{"compound": "one Mn atom on free-standing pristine monolayer h-BN, at 6% biaxial tension", "method": "rev-vdW-DF2 on r2SCAN+rVV10 geometries", "remark": "the same calculation in r2SCAN+rVV10 missed its lab check", "−ΔE_ads at the most stable site, relative to the free atom [eV]": 0.16, "ETS (through-sheet penetration, free atom = 0) [eV]": 2.54}
{"compound": "amorphous In-Ga-Zn oxide (In:Ga:Zn = 1:1:4)", "system": "Ga atom (bonded to 4 O; 3.37 Å from the defect) at an O vacancy (charge +2; the missing O was bonded to 1 In, 1 Ga and 2 Zn; nearest metals Zn at 2.1 Å, Zn at 2.3 Å, Ga at 2.3 Å, In at 2.6 Å and Ga at 2.9 Å)", "method": "LAK on r2SCAN geometries", "remark": "such values missed their lab check; a learned potential made the glass", "⁷¹Ga quadrupolar coupling constant C_Q [MHz]": 14.1}
{"compound": "an O vacancy near the interface of HfO2/SiO2 on Si(001) (model 2)", "system": "0.6 Å into the amorphous SiO2 from interface 3, the second interface of SiO2 with HfO2, at a site bonded to 1 Hf + 1 Si", "method": "HISS", "remark": "one site in one model; a nearby site is lower; a lower state of another sort isn't counted; the same calculation in HSE06 missed its lab check", "effective electron correlation energy, U_eff, of the defect in charge state +1 [eV]": 0.10}
{"compound": "hydroxyl-terminated monoclinic HfO2 (-111) (terminal OH: 2.3 nm⁻², bridging OH: 2.3 nm⁻², H2O: 2.3 nm⁻²)", "system": "F atom (bonded to Hf of the surface) of reacted NF3 (split into FNO (with O from the slab, with no bond to the surface) and 2 × F (on Hf)), adsorption density 0.76 nm⁻²", "method": "r2SCAN on r2SCAN+rVV10 geometries", "remark": "other products may be lower", "Bader charge on F in the ground state [e]": -0.75, "Bader charge of F with the core hole (hole charge included) [e]": 0.01, "increase in the adsorbate's Bader electron population with the core hole (an overestimate of the charge transfer)": 0.25}
{"compound": "amorphous mixed oxide of indium, gallium and zinc in the atomic proportions 2:1:3", "system": "O atom (bonded to 1 In and 3 Zn; 3.35 Å from the defect) at an O vacancy (charge 0; the missing O was bonded to 1 In and 2 Zn; nearest metals Zn at 1.2 Å, In at 1.8 Å, Zn at 2.5 Å, Zn at 3.3 Å and Zn at 3.3 Å)", "method": "r2SCAN", "remark": "not checked against measurements; a learned potential made the glass; with the core hole its sign may differ", "O 1s binding energy shift without final-state effects, relative to the O average in the defect-free film [eV]": -0.12, "ΔEB(O 1s, initial state) with respect to the same site in the defect-free cell [eV]": 0.01}
{"compound": "(2×2)-O/Ru(0001), 0.25 ML in hcp hollow sites", "system": "band of the antisymmetric Ru-O stretch of O bonded to four Ru (the higher in wavenumber of 2 such; one mode per cell) at the reacting site after the step RuCp2 → Ru(C5H5)* + C5H5*, cell area 1.0 nm²", "method": "r2SCAN+rVV10", "remark": "such values missed their lab check in r2SCAN+rVV10; the product may have lower forms", "harmonic normal-mode frequency [cm-1]": 517, "harmonic frequency with H replaced by D [cm-1]": 503}
{"compound": "hafnon (hafnium(IV) silicate)", "system": "silicon-on-hafnium antisite complexed with a silicon-on-hafnium antisite, charge -1, spin 1/2, about C1 symmetry, nucleus: Hf with 8 O at 2.06 to 2.31 Å, 3.19 Å from the atom with the most spin", "method": "r2SCAN on HSE06 geometries", "remark": "this charge is never the stable one; the isotropic part lacks core polarization", "A_iso(¹⁷⁷Hf) [MHz]": 1.23, "¹⁷⁷Hf dipolar HFC A_dip (A∥ = A_iso + 2A_dip) [MHz]": 0.16}
{"compound": "amorphous Ga-Zn oxide (Ga:Zn = 1:2)", "system": "O atom (bonded to 1 Ga and 3 Zn; to 3 Zn without the defect; 1.97 Å from the defect) at interstitial H (charge -1; as a hydroxyl; nearest metals Zn at 2.4 Å, Zn at 2.5 Å, Zn at 2.6 Å, Zn at 2.6 Å and Ga at 3.2 Å)", "method": "r2SCAN", "remark": "not checked against measurements; a learned potential made the glass; metals trap two of the electrons, and in HSE06 such forms are almost never as stable as charge +1; includes a lasting rearrangement of the glass; without the cell's charged background, about 0.2 eV higher per unit of positive charge; with the core hole its sign may differ", "O 1s binding energy shift without final-state effects, relative to the O average in the defect-free film [eV]": -0.24, "ΔEB(O 1s, initial state) with respect to the same site in the defect-free cell [eV]": 0.54}
{"compound": "pristine anatase TiO2(101)", "system": "Cl atom (bonded to Ta, and to Ti of the surface; one of 2 alike) of intact adsorbed TaCl5, adsorption density 0.86 nm⁻²", "method": "PBEsol ΔSCF on r2SCAN+rVV10 geometries", "remark": "its lab check passed, but had no case like this", "binding energy Eb of the chlorine 2p3/2 level with respect to the vacuum level of the surface without adsorbates (calibrated to one measured line) [eV]": 203.95}
{"compound": "α-quartz germanium(IV) oxide", "system": "fluorine-for-oxygen substitution complexed with hydrogen at an interstitial site, charge +1, spin 1/2, about C1 symmetry, nucleus: O with 1 H at 0.99 Å and 2 Ge at 1.83 to 1.94 Å, 1.94 Å from the atom with the most spin", "method": "PBEsol on HSE06 geometries", "remark": "this charge is never the stable one", "a_iso(¹⁷O) [MHz]": -160, "uniaxial hyperfine constant b of the oxygen-17 nucleus (A∥ = a + 2b) [MHz]": -11.5, "eQV_zz/h at the ¹⁷O nucleus [MHz]": 8.74, "Voronoi spin population of the atom [electrons]": 0.085}
{"compound": "amorphous In-Zn oxide (In:Zn = 1:2)", "system": "Zn atom (bonded to 4 O; 3.90 Å from the defect) at an O vacancy with one H 4.2 Å away (charge -1; as H on metal; the missing O was bonded to 2 In and 2 Zn; the metals nearest to the vacant site are In at 1.6 Å, Zn at 2.0 Å, Zn at 2.5 Å, In at 3.1 Å and Zn at 3.3 Å)", "method": "HSE06 on r2SCAN geometries", "remark": "such values missed their lab check; a learned potential made the glass; it may ionize in a larger cell; metals trap two of the electrons, and in HSE06 such forms are almost never as stable as charge +1", "QCC C_Q for Zn-67 [MHz]": 17.2}
{"compound": "Σ17 (530)[001] symmetric tilt boundary in bcc molybdenum containing manganese impurities", "system": "dopant on Mo site, 1.15 dopant atoms/nm²", "method": "PBEsol + Landauer transport", "remark": "the same calculation in r2SCAN missed its lab check on pure metals' clean boundaries; what a magnetic solute adds depends strongly on the functional; the functionals differ on the solute's moment; may not be converged", "specific resistance for spin-up electrons [fΩ m²]": 1.57, "RA_↓ [fΩ m²]": 1.54}
{"compound": "SiH3SiH2 on Ni-terminated δ-Ni2Si(100) (b < a < c setting) with 13.4 Si nm⁻² preadsorbed", "system": "surface cell area 1.05 nm²", "method": "RPBE//rev-vdW-DF2", "remark": "the same calculation in rev-vdW-DF2 missed its lab check on clean surfaces; the surface itself rearranges", "formation energy relative to SiH4(g) and H2(g) [eV]": -0.40}
{"compound": "Zn ad-cluster of 2 atoms on a freestanding MoS2 sheet one layer thick, lacking one in 16 of its top S atoms", "system": "most favorable adsorption geometry found, cluster unreacted with the surface", "method": "r2SCAN+rVV10", "remark": "this method missed its lab check; each separated part has a vacancy of its own; the flat form isn't level", "energy gain per atom on clustering of isolated adatoms (positive if clustering is favourable) [eV]": -0.01, "adatom detachment energy (one atom, final state an isolated adatom) [eV]": -0.02}
{"compound": "H_i near the interface between amorphous Al2O3 and β-Ga2O3(-201)", "system": "0.2 Å into the β-Ga2O3 from interface 1, bonded to 1 O at charge +1, bonded to 3 Al at charge -1", "method": "HSE06", "remark": "one site in one model; this method missed its lab check", "Fermi-contact term A_iso for H-1, atom of highest spin density, q = 0 [MHz]": 847.0}
{"compound": "amorphous In-Zn-O with In:Zn = 5:1", "system": "In atom (bonded to 6 O at 2.11 to 2.63 Å), defect-free quenched configuration #5", "method": "LAK on r2SCAN geometries", "remark": "such values missed their lab check, which had only other elements; a learned potential made the glass", "quadrupole coupling constant C_Q of ¹¹⁵In [MHz]": 104}
{"compound": "atomic C adsorbed on Ir(211) precovered with 9.1 CO per nm²", "system": "1.09 nm² cell", "method": "rev-vdW-DF2", "remark": "this method missed its lab check on clean surfaces", "formation energy relative to CH4(g) and H2(g) [eV]": 1.73, "coverage-induced change in adsorption energy from the clean surface (positive if weaker) [eV]": 0.46}
{"compound": "carbon", "space_group": "Fd-3m", "system": "sulfur substitutional complexed with hydrogen at an interstitial site, net spin moment: 0 μB for charge +1, 1 μB for charge 0", "method": "HISS", "remark": "such values missed their lab check", "full width at half maximum of the emission band at 0 K for electron capture at charge +1 [eV]": 0.34, "free-to-bound emission linewidth at 0 K (hole capture in charge state 0) [eV]": 0.48}
{"compound": "2H-WSe2", "space_group": "P63/mmc", "system": "Cl on Se's site next to interstitial H, 2H polytype, at the measured lattice, charge -1, Cs symmetry, local vibrational mode: the highest of 3", "method": "RPBE", "mode frequency (harmonic) [cm-1]": 1404}
{"compound": "aqueous conversion of [Cu(C6H12NO4)(H2O)2]⁺ (distorted octahedral, doublet, ligand bound by 2 alcohol OH, 1 amine N and 1 carboxyl O, protonated at coordinated alcohol O ×2) to [Cu(C6H12NO4)(H2O)3]⁺ (octahedral, doublet, ligand bound by 1 alcohol OH, 1 amine N and 1 carboxyl O, protonated at alcohol O and coordinated alcohol O)", "system": "balanced by liquid water; ligand, in any protonation state: bicinate", "method": "r2SCAN-D4/SMD//B3LYP-D4 with no outer waters", "remark": "not checked against measurements", "Gibbs energy change under standard-state conditions at 25 °C [kJ/mol]": 15.0}
{"compound": "the gas-phase dissociation V(NtBu)F3 → V(NtBu)F2 + F", "method": "r2SCAN-D4//ωB97X-D3(BJ)", "remark": "not checked against measurements; the double hybrid and the other functionals disagree", "D_0 [eV]": 5.42}
{"compound": "unpassivated clean GaAs(110) surface", "system": "reaction Si2H6(g) → SiH3* + SiH3* (dissociative adsorption; SiH3 goes to the Ga atom and SiH3 to the As atom) at two bonded surface atoms (bare Ga and bare As), 1.35 nm² surface cell", "method": "r2SCAN+rVV10", "Si-Ga bond length of the newly formed bond in the product [angstrom]": 2.40, "Si-As bond length of the newly formed bond in the product [angstrom]": 2.34}
{"compound": "beta-trisilicon tetranitride", "system": "palladium-for-silicon substitution, charge -1, spin 3/2, about Cs symmetry, nucleus: N with 2 Si at 1.66 to 1.67 Å and 1 Pd at 2.01 Å, 2.01 Å from the atom with the most spin, mean of 2 alike", "method": "HSE06", "remark": "the ground state is unsure", "l = 1 component of the spin population in the atom's PAW sphere [electrons]": 0.160}
{"compound": "gas-phase dissociative electron attachment e⁻ + Nb(tBu)F4 → Nb(tBu)F3 + F⁻", "method": "PBE0-D3(BJ)//ωB97X-D3(BJ)", "remark": "not checked against measurements", "thermodynamic energy threshold E_thr at 0 K [eV]": 1.98}
{"compound": "amorphous mixed oxide of indium, gallium and zinc in the atomic proportions 3:2:1", "system": "O atom (bonded to 3 In and 1 Zn; 3.57 Å from the defect) at an O vacancy with one H 2.9 Å away (charge -1; as H on metal; the missing O was bonded to 1 In, 1 Ga and 2 Zn; the metals nearest to the vacant site are Ga at 1.7 Å, In at 1.9 Å, Zn at 2.2 Å, Zn at 2.3 Å and In at 3.6 Å)", "method": "r2SCAN", "remark": "such values missed their lab check; a learned potential made the glass; it may ionize in a larger cell; metals trap two of the electrons, and in HSE06 such forms are almost never as stable as charge +1", "C_Q (e²qQ/h) of ¹⁷O [MHz]": 2.24, "quadrupolar asymmetry": 0.75}
{"compound": "the reaction CHCOH* → CCOH* + H* on Al/Cu-terminated η2-CuAl(001) (axes b < c < a)", "method": "rev-vdW-DF2", "remark": "not checked against measurements", "reaction energy with each species adsorbed separately [eV]": 0.48}
{"compound": "a shorted capacitor of polar (Pca21) Hf0.5Zr0.5O2 (001) between Ti-ended TiN(111) electrodes", "system": "8 cation planes thick, ordered alloy, rock-salt TiN strained to fit the film, abrupt single-domain model, polarization counted from cubic fluorite, with V in place of all the outermost cations and 1/2 O added for each outermost cation at its top interface, polarized toward the top interface, at the interface that the polarization points away from", "method": "r2SCAN+rVV10", "remark": "not checked against measurements", "interplanar distance from the film's interfacial cation layer to the nearest electrode plane [angstrom]": 2.80, "first-layer buckling of the electrode [angstrom]": 0.15, "Q_Bader/A of the electrode's nearer half [e/nm²]": 6.18, "⟨q_Bader⟩ of the film's outermost O atoms [e]": -1.40, "largest outward offset of the film's O from its terminal cation layer [angstrom]": 1.70}
{"compound": "ZnInGaO4", "space_group": "R3m", "system": "interstitial Co", "method": "r2SCAN with HSE06 band edges", "remark": "a lower state may be missing; such peaks were too low in GaN", "vertical emission energy for radiative hole capture by the +1 state [eV]": 1.76}
{"compound": "bixbyite diindium trioxide", "system": "tin-for-indium substitution complexed with a zinc-for-indium substitution, charge 0, on the In site with 6 O at 2.13 to 2.23 Å and the In site with 6 O at 2.18 Å, atom: Sn with 6 O at 2.05 to 2.11 Å, part of the defect", "method": "HSE06 ΔSCF on r2SCAN geometries", "remark": "such values missed their lab check, which had only other elements", "ΔEB(Sn 3d) relative to Sn_In (q = +1) [eV]": -0.51}
{"compound": "Ga7AlAs8", "space_group": "F-43m", "system": "tantalum-for-aluminum substitution, ordered phase of the alloy", "method": "DD-RSH-CAM", "remark": "spin-orbit coupling matters here, and is left out; less sure for a partly filled d or f shell", "(+/0) donor level above the valence band [eV]": 0.62, "(+/0) donor level below the conduction band [eV]": 1.08}
{"compound": "molybdenum hemicarbide", "space_group": "Pbcn", "system": "vacancy-mediated migration of tantalum, on the Mo site, paired with a V_Mo, axes a < c < b", "method": "RPBE on r2SCAN geometries", "remark": "the same calculation in r2SCAN missed its lab check", "Ea for diffusion at constant cv [eV]": 2.58}
{"compound": "pristine nickel (111) substrate", "system": "surface Ni atom (bonded to H and 9 Ni; level with the adsorbate-free surface's top heavy atom; one of 2 alike) beside the adsorbed product of the step NH3 → NH2* + H* (NH3 dissociates at a bond to H), adsorption density 1.20 nm⁻²", "method": "PBEsol ΔSCF on r2SCAN+rVV10 geometries", "remark": "the product may have lower forms; about the mean of a spin-split line", "Ni 2p3/2 relative binding energy (substrate line set to zero) [eV]": -0.22}